Calculated properties

## In-Zn-O in the amorphous phase (In:Zn at. ratio 1:1), O atom (bonded to 2 In and 2 Zn; 3.09 Å from the defect) at interstitial H (charge -1; as H on metal; nearest metals Zn at 1.7 Å, Zn at 1.8 Å, In at 2.2 Å, Zn at 3.3 Å and Zn at 3.3 Å)
HSE06 on r2SCAN geometries results
remark: such values missed their lab check; a learned potential made the glass; usually not the lowest form at this charge; includes a lasting rearrangement of the glass
¹⁷O QCC (C_Q): 3.37 MHz

## hydroxylated α-Al2O3 (0001) facet with bridge-bonded OH at a surface concentration of 15.3/nm², Cl atom (in Cl5Si2; bonded to Si; accepting an H bond from O; Cl-Si 2.10 Å; one of 2 alike) of the adsorbed product of the step O-H* + Si2Cl6 → O-Si(SiCl3)Cl2* + HCl (SiCl3 = trichlorosilyl), adsorbed at an areal density of 0.73/nm²
HSE06 ΔSCF on r2SCAN+rVV10 geometries results
remark: its lab check passed, but had no case like this; the product may have lower forms
Cl 2p3/2 core-electron binding energy (CEBE) from the adsorbate-free substrate's vacuum level on a scale anchored to one measured line: 203.30 eV

## amorphous In-Ga-Zn oxide (In:Ga:Zn = 5:1:6), 10 non-hydroxyl O atoms (those within 4 Å of the defect) at interstitial H (charge -1; as a hydroxyl; nearest metals Zn at 2.4 Å, Zn at 2.5 Å, In at 2.6 Å, In at 2.6 Å and In at 3.1 Å)
r2SCAN meta-GGA results
remark: not checked against measurements; a learned potential made the glass; it may ionize in a larger cell; metals trap two of the electrons, and in HSE06 such forms are almost never as stable as charge +1; includes a lasting rearrangement of the glass; without the cell's charged background, about 0.2 eV higher per unit of positive charge
average initial-state O 1s core-level binding energy shift relative to the same atoms in the defect-free structure: -0.14 eV

## regular Si-Si bond site with chlorine added near the interface between SiO2 and a (001)-oriented Si substrate (model 2), z = 1.9 Å into Si, with z = 0 at interface 1
HISS results
remark: one site in one model; a metastable level in HSE06; the passivant doesn't stay bonded at the defect; a lower state of another sort isn't counted; the same calculation in HSE06 missed its lab check
trap energy ET − EV for the 0/-1 transition, referenced to the Si valence band: 0.51 eV